Calculated properties

- monoclinic AgMnTe2 in No. 11: r2SCAN+rVV10 (remark: metallic, and in good metals electrons carry most of the heat) bulk over shear modulus 2.99, longitudinal sound speed 2.96 km/s, transverse sound speed 1.42 km/s, mean sound speed 1.60 km/s, Debye temperature 161 K, minimum lattice thermal conductivity 0.37 W/(m K)
- orthorhombic AuIn2Y in No. 63: r2SCAN meta-GGA mean Bader basin volume (Y) 17.4 Å³, mean Bader basin volume (Au) 27.1 Å³, mean Bader basin volume (In) 23.5 Å³